Computed values

* amorphous In-Ga-Zn oxide (In:Ga:Zn = 3:1:2), O atom (bonded to 2 In and 2 Zn at 1.96 to 2.16 Å), defect-free, quenched sample 4: LAK on r2SCAN geometries (remark: such values missed their lab check; a learned potential made the glass) quadrupole coupling C_Q of ¹⁷O -0.75 MHz
* low-density amorphous InGaZnO4 (5.53 g/cm³), O atom (bonded to 2 Ga and 1 Zn; 2.81 Å from the defect) at an O vacancy holding two H (charge +2; as one H on metal and a hydroxyl; the missing O was bonded to 1 In and 2 Ga; nearest metals Ga at 1.7 Å, In at 2.2 Å, Ga at 2.5 Å, Zn at 3.0 Å and Ga at 3.5 Å): HSE06 on r2SCAN geometries (remark: such values missed their lab check; a learned potential made the glass) quadrupole coupling C_Q of ¹⁷O 5.02 MHz
* am-Ga2O3, O atom (bonded to 3 Ga; 3.73 Å from the defect) at interstitial H (charge -1; as H on metal; nearest metals Ga at 1.6 Å, Ga at 1.9 Å, Ga at 2.8 Å, Ga at 2.9 Å and Ga at 2.9 Å): HSE06 on r2SCAN geometries (remark: such values missed their lab check; a learned potential made the glass; usually not the lowest form at this charge) quadrupole coupling C_Q of ¹⁷O 5.61 MHz
* amorphous oxide with a metal composition of In:Ga:Zn = 2:1:1, O atom (bonded to 3 In and 1 Zn at 1.94 to 2.19 Å), non-defective cell, melt-quench realization 2: r2SCAN with semicore states (remark: such values missed their lab check; a learned potential made the glass) quadrupole coupling C_Q of ¹⁷O -1.64 MHz
* amorphous Ga-Zn-O with Ga:Zn = 1:2, O atom (bonded to 1 Ga and 2 Zn; 3.19 Å from the defect) at an O vacancy (charge +2; the missing O was bonded to 1 Ga and 2 Zn; nearest metals Zn at 2.5 Å, Zn at 2.5 Å, Ga at 2.9 Å, Ga at 3.1 Å and Ga at 3.4 Å): HSE06 on r2SCAN geometries (remark: such values missed their lab check; a learned potential made the glass; includes a lasting rearrangement of the glass) quadrupole coupling C_Q of ¹⁷O 4.95 MHz
* amorphous oxide with a metal composition of In:Ga:Zn = 4:2:3, O atom (bonded to 2 In and 2 Zn; 2.68 Å from the defect) at an O vacancy (charge +2; the missing O was bonded to 2 In, 1 Ga and 1 Zn; nearest metals In at 2.0 Å, Zn at 2.3 Å, Ga at 2.3 Å, In at 2.7 Å and In at 3.4 Å): r2SCAN (remark: such values missed their lab check; a learned potential made the glass; the structure isn't a minimum in HSE06) quadrupole coupling C_Q of ¹⁷O 3.06 MHz, field-gradient asymmetry η 0.46
* amorphous oxide with a metal composition of In:Ga:Zn = 5:1:3, O atom (bonded to 1 In and 2 Ga; 2.98 Å from the defect) at an O vacancy holding one H (charge +1; as H on metal; the missing O was bonded to 2 In, 1 Ga and 1 Zn; nearest metals In at 2.0 Å, In at 2.2 Å, Zn at 2.5 Å, Ga at 2.8 Å and Zn at 3.6 Å): LAK on r2SCAN geometries (remark: such values missed their lab check; a learned potential made the glass; the structure isn't a minimum in HSE06) quadrupole coupling C_Q of ¹⁷O 4.89 MHz
* am-In2O3, O atom (bonded to 3 In at 2.10 to 2.13 Å), non-defective cell, melt-quench realization 4: r2SCAN with semicore states (remark: such values missed their lab check; a learned potential made the glass) quadrupole coupling C_Q of ¹⁷O 4.81 MHz
* amorphous In-Zn-O with In:Zn = 1:3, O atom (bonded to 1 In and 3 Zn; 4.00 Å from the defect) at an O vacancy (charge 0; the missing O was bonded to 1 In and 3 Zn; nearest metals Zn at 1.7 Å, Zn at 1.9 Å, In at 2.2 Å, Zn at 2.4 Å and Zn at 3.1 Å): LAK on r2SCAN geometries (remark: such values missed their lab check; a learned potential made the glass; it may ionize in a larger cell) quadrupole coupling C_Q of ¹⁷O 3.44 MHz
* amorphous In-Ga-O with In:Ga = 1:5, O atom (neighbours Ga at 1.81 Å (which has 4 O), Ga at 1.97 Å (5 O), In at 2.10 Å (5 O); 2.43 Å from the defect) at interstitial H (charge -1; as H on metal; nearest metals Ga at 1.5 Å, Ga at 2.5 Å, In at 2.5 Å, Ga at 3.0 Å and Ga at 3.2 Å): r2SCAN (remark: such values missed their lab check; a learned potential made the glass; usually not the lowest form at this charge; includes a lasting rearrangement of the glass; the sign means little, as η is near 1) quadrupole coupling C_Q of ¹⁷O 4.75 MHz, field-gradient asymmetry η 0.94
* amorphous In-Zn-O with In:Zn = 1:2, O atom (bonded to 3 In and 1 Zn; 4.00 Å from the defect) at interstitial H (charge -1; as a hydroxyl; nearest metals Zn at 2.5 Å, Zn at 2.5 Å, Zn at 2.6 Å, Zn at 2.6 Å and In at 2.7 Å): r2SCAN (remark: such values missed their lab check; a learned potential made the glass; it may ionize in a larger cell; metals trap two of the electrons, and in HSE06 such forms are almost never as stable as charge +1; the sign means little, as η is near 1) quadrupole coupling C_Q of ¹⁷O -2.26 MHz, field-gradient asymmetry η 0.91
* amorphous In-Ga-Zn oxide (In:Ga:Zn = 1:2:1), O atom (bonded to 3 In and 1 Ga; 2.85 Å from the defect) at an O vacancy (charge +2; the missing O was bonded to 1 In, 2 Ga and 1 Zn; nearest metals Ga at 2.4 Å, Zn at 2.5 Å, In at 2.5 Å, Ga at 2.8 Å and Ga at 3.6 Å): HSE06 on r2SCAN geometries (remark: such values missed their lab check; a learned potential made the glass) quadrupole coupling C_Q of ¹⁷O -3.04 MHz
* amorphous In-Ga-Zn oxide (In:Ga:Zn = 1:4:1), O atom (bonded to 2 Ga and 1 Zn at 1.84 to 2.06 Å), defect-free, quenched sample 1: r2SCAN (remark: such values missed their lab check; a learned potential made the glass) quadrupole coupling C_Q of ¹⁷O 6.03 MHz, field-gradient asymmetry η 0.36
* amorphous In-Zn-O with In:Zn = 2:1, O atom (neighbours In at 2.05 Å (which has 4 O), In at 2.07 Å (4 O), In at 2.14 Å (6 O); 2.45 Å from the defect) at an O vacancy holding one H (charge +1; as H on metal; the missing O was bonded to 2 In and 2 Zn; nearest metals In at 2.1 Å, Zn at 2.2 Å, Zn at 2.6 Å, In at 2.6 Å and Zn at 3.3 Å): HSE06 on r2SCAN geometries (remark: such values missed their lab check; a learned potential made the glass) quadrupole coupling C_Q of ¹⁷O 4.81 MHz, field-gradient asymmetry η 0.27
* amorphous oxide with a metal composition of In:Ga:Zn = 3:1:1, O atom (bonded to 3 In and 1 Ga; 3.30 Å from the defect) at an O vacancy (charge +2; the missing O was bonded to 2 In and 2 Zn; nearest metals In at 2.2 Å, In at 2.3 Å, Zn at 2.4 Å, Zn at 2.8 Å and Zn at 3.0 Å): LAK on r2SCAN geometries (remark: such values missed their lab check; a learned potential made the glass; the sign means little, as η is near 1) quadrupole coupling C_Q of ¹⁷O 1.35 MHz
* amorphous In-Zn oxide (In:Zn = 5:1), O atom (bonded to 4 In; 3.84 Å from the defect) at an O vacancy holding one H (charge +1; as H on metal; the missing O was bonded to 4 In; nearest metals In at 2.2 Å, In at 2.3 Å, In at 2.5 Å, In at 2.7 Å and Zn at 2.9 Å): LAK on r2SCAN geometries (remark: such values missed their lab check; a learned potential made the glass) quadrupole coupling C_Q of ¹⁷O 2.10 MHz
* amorphous oxide with a metal composition of In:Ga:Zn = 1:3:6, O atom (bonded to 1 In, 1 Ga and 1 Zn; 2.64 Å from the defect) at an O vacancy holding two H (charge 0; as two H on metals; the missing O was bonded to 1 In, 1 Ga and 1 Zn; nearest metals Ga at 2.2 Å, Zn at 2.2 Å, In at 2.3 Å, Zn at 3.3 Å and Zn at 3.5 Å): LAK on r2SCAN geometries (remark: such values missed their lab check; a learned potential made the glass) quadrupole coupling C_Q of ¹⁷O 4.33 MHz
* amorphous oxide with a metal composition of In:Ga:Zn = 2:2:1, O atom (bonded to 1 In, 1 Ga and 1 Zn at 1.83 to 2.06 Å), non-defective cell, melt-quench realization 3: HSE06 on r2SCAN geometries (remark: such values missed their lab check; a learned potential made the glass) quadrupole coupling C_Q of ¹⁷O 6.05 MHz
* amorphous oxide with a metal composition of In:Ga:Zn = 4:1:1, O atom (bonded to 2 In and 2 Ga at 1.90 to 2.27 Å), non-defective cell, melt-quench realization 4: r2SCAN with semicore states (remark: such values missed their lab check; a learned potential made the glass) quadrupole coupling C_Q of ¹⁷O 4.10 MHz
* amorphous oxide with a metal composition of In:Ga:Zn = 3:2:1, O atom (bonded to 1 In, 2 Ga and 1 Zn at 1.92 to 2.37 Å), non-defective cell, melt-quench realization 1: HSE06 on r2SCAN geometries (remark: such values missed their lab check; a learned potential made the glass) quadrupole coupling C_Q of ¹⁷O 3.01 MHz
* amorphous In-Zn-O with In:Zn = 1:1, O atom (bonded to 4 In at 2.12 to 2.28 Å), non-defective cell, melt-quench realization 4: r2SCAN (remark: such values missed their lab check; a learned potential made the glass) quadrupole coupling C_Q of ¹⁷O 1.41 MHz, field-gradient asymmetry η 0.51
* amorphous oxide with a metal composition of In:Ga:Zn = 2:1:2, O atom (bonded to 3 In and 1 Ga at 1.95 to 2.34 Å), non-defective cell, melt-quench realization 2: r2SCAN (remark: such values missed their lab check; a learned potential made the glass) quadrupole coupling C_Q of ¹⁷O -1.17 MHz, field-gradient asymmetry η 0.77
* amorphous oxide with a metal composition of In:Ga:Zn = 1:3:2, O atom (bonded to 1 In, 1 Ga and 1 Zn; 2.75 Å from the defect) at an O vacancy holding two H (charge +2; as one H on metal and a hydroxyl; the missing O was bonded to 2 Ga and 1 Zn; nearest metals Ga at 1.9 Å, Ga at 2.0 Å, Zn at 2.9 Å, Ga at 3.3 Å and Ga at 3.3 Å): HSE06 on r2SCAN geometries (remark: such values missed their lab check; a learned potential made the glass) quadrupole coupling C_Q of ¹⁷O 5.37 MHz
* amorphous oxide with a metal composition of In:Ga:Zn = 1:1:2, O atom (bonded to 3 Ga at 1.89 to 1.91 Å), non-defective cell, melt-quench realization 2: r2SCAN (remark: such values missed their lab check; a learned potential made the glass) quadrupole coupling C_Q of ¹⁷O 5.55 MHz, field-gradient asymmetry η 0.22
* amorphous In-Ga-O with In:Ga = 3:1, O atom (bonded to 4 In; 3.47 Å from the defect) at an O vacancy (charge 0; the missing O was bonded to 3 In and 1 Ga; nearest metals Ga at 1.6 Å, In at 1.9 Å, In at 2.4 Å, In at 2.5 Å and In at 3.7 Å): LAK on r2SCAN geometries (remark: such values missed their lab check; a learned potential made the glass) quadrupole coupling C_Q of ¹⁷O -1.35 MHz
* amorphous Ga-Zn-O with Ga:Zn = 1:5, O atom (bonded to 4 Zn; 3.01 Å from the defect) at an O vacancy (charge 0; the missing O was bonded to 2 Ga and 1 Zn; nearest metals Ga at 1.4 Å, Ga at 1.6 Å, Zn at 1.7 Å, Zn at 3.3 Å and Zn at 3.4 Å): LAK on r2SCAN geometries (remark: such values missed their lab check; a learned potential made the glass) quadrupole coupling C_Q of ¹⁷O -1.96 MHz
* amorphous In-Ga-Zn oxide (In:Ga:Zn = 1:1:4), O atom (bonded to 1 In, 1 Ga and 1 Zn at 1.79 to 2.11 Å), defect-free, quenched sample 1: r2SCAN with semicore states (remark: such values missed their lab check; a learned potential made the glass) quadrupole coupling C_Q of ¹⁷O -4.71 MHz
* amorphous In-Ga-O with In:Ga = 2:1, O atom (bonded to 2 In and 1 Ga at 1.89 to 2.16 Å), non-defective cell, melt-quench realization 2: r2SCAN with semicore states (remark: such values missed their lab check; a learned potential made the glass) quadrupole coupling C_Q of ¹⁷O 4.96 MHz
* amorphous Ga-Zn-O with Ga:Zn = 5:1, O atom (bonded to 2 Ga and 2 Zn; 2.88 Å from the defect) at interstitial H (charge -1; as H on metal; nearest metals Ga at 1.6 Å, Ga at 2.5 Å, Ga at 2.8 Å, Ga at 3.0 Å and Ga at 3.3 Å): HSE06 on r2SCAN geometries (remark: such values missed their lab check; a learned potential made the glass; usually not the lowest form at this charge; the sign means little, as η is near 1) quadrupole coupling C_Q of ¹⁷O 2.42 MHz